TlAlPAs (R3m) was studied in DFT-LDA, where its heat of formation equals -0.16 eV/atom.
Within r²SCAN+D3(BJ)-ATM, Al1 Ca3 F1 O4 (I4/mcm) is found to have a heat of formation of -3.45 eV/atom.
Cd1 Na2 S1 Te1 (P3m1) was studied in HSE, where its heat of formation equals -0.96 eV/atom.
Cl1 I2 Rh1 (C2/m) was studied in SCAN+rVV10, where its heat of formation equals -0.72 eV/atom.
Within PET-OMat-S (machine-learned potential), Al1 In1 Mg1 S4 (P222) is found to have a heat of formation of -1.00 eV/atom.
Within HSE, Au1 Li3 (Pm-3m) is found to have a heat of formation of -0.34 eV/atom.
Within PET-OMAD-S (machine-learned potential), Cu1 S2 Y1 (P-42_1m) is found to have a heat of formation of -1.39 eV/atom.
Within RPA@r²SCAN, half-Heusler HfRhAs (F-43m) is found to have a heat of formation of -1.01 eV/atom.
Within MS-B86bl, Mo2 N1 Zr1 (P4/nmm) is found to have a heat of formation of -0.80 eV/atom.
Within PET-MAD-S 1.6+D3(BJ) (machine-learned potential), Ag3 S1 Se3 Ta1 (R3m) is found to have a heat of formation of -0.46 eV/atom.
Pt1 Ti2 V1 (P4/mmm) was studied in r²SCAN, where its heat of formation equals -0.57 eV/atom.
As2 Cl1 Lu1 O4 (P4/mmm) was studied in HSE, where its heat of formation equals -1.75 eV/atom.